First-principles data

Calculations on Pt on Al's site in alpha-Al2O3 (R-3c) with DD-RSH-CAM yield a distance from the Pt atom to its nearest neighbour, O (charge -3) of 1.94 Å and a displacement of the Pt atom from the lattice site (charge -3) of 0.97 Å.